Simulation summary

titanium(II) sulfide [P63/mmc, No. 194]
functional: r²SCAN
heat of formation: -1.59 eV atom⁻¹
expt.: formation enthalpy -65 kcal/mol (298 K)

Sc2HfInC [P4/mmm, No. 123], +0.5% uniaxial strain parallel to [110]
functional: HISS+SOC
electronic density of states near the Fermi level (within about 0.2 eV): 0.319 states/eV per atom
ΔE vs. the undeformed cell: 0.335 meV atom⁻¹
uniaxial stress (tension positive): 1.162 GPa

In4GaP4As [I-4m2, No. 119]
functional: GGA-PBEsol
lowest q = 0 optical phonon frequency ν_opt (minus sign if imaginary): 45.79 cm^-1

ZrAuGa [F-43m, No. 216]
functional: DD-PBE0
computed minimum direct band gap: 0.816 eV

magnesium boronitride [P4/mmm, No. 123], P = 15 GPa
functional: GGA-PBEsol
remark: doubtful: the gap is so narrow that the bands may be crossed or inverted
computed band gap Eg: 0.12 eV

Cs5F4Cl [C2/m, No. 12]
functional: AM05
cell volume per atom: 30.1 Å3/atom

K2CaZrS4 [P2/m, No. 10]
functional: PET-MAD-S 1.6 (machine-learned potential)
Hill-averaged shear modulus GH: 30.92 GPa
E_VRH: 76.08 GPa
Poisson's ratio (Hill): 0.230
vL (polycrystal): 5.589 km s⁻¹
transverse sound velocity vt of the polycrystalline aggregate: 3.308 km s⁻¹
Debye temperature from elastic constants: 374.0 K

Ti2HgCl4 [C2/m, No. 12], P = 2 GPa
functional: HISS+SOC
computed minimum direct band gap: 0.993 eV